The (100) surface of MgPb4S4Se (space group C2/m) (11.8 Å film) was studied in r2SCAN+SOC (remark: doubtful: it includes the strain energy of another functional's geometry), where its surface energy equals 0.30 J/m².
Sn at the In position in orthorhombic InHf$_{3}$N (space group Cmcm) (1 in 6) was studied in MGGAC, where its N(E) within ~0.4 eV of E$_{F}$ equals 0.449 states/eV per atom.
hexagonal AgCa$_{2}$ (space group P$\bar{6}$2m) was studied in PBEsol (remark: doubtful), where its N(E) within ~0.2 eV of E$_{F}$ equals 0.713 states/eV per atom.
Bi substituting for Sn in La6Sn2NO (space group Fm-3m) (1 in 8) was studied in r²SCAN, where its N(E) within ~0.4 eV of E$_{F}$ equals 0.786 states/eV per atom.
Within r²SCAN, P substituting for Si (site 2 of 6) in GeSi3C3Sn (space group P3m1) (5.56% P) is found to have a N(E) within ~0.4 eV of E$_{F}$ of 0.121 states/eV per atom.
Within HSE06, the (100) surface plane of monoclinic AlAsO$_{4}$ (aluminum arsenate) (space group P2$_{1}$) (8.9 Å film) (remark: doubtful: a missing or small moment may come from starting with too little spin, or none) is found to have a calculated bandgap energy of 0.20 eV.
the monoclinic TaLi$_{2}$O$_{3}$ (010) surface (space group C2/m) (4.4 Å film) was studied in HSE06, where its IP equals 5.33 eV.
Within PBEsol, the (110) surface plane of tetragonal MnN (manganese mononitride) (space group I4/m) (5.3 Å film) is found to have a N(E) within ~0.2 eV of E$_{F}$ of 0.912 states/eV per atom.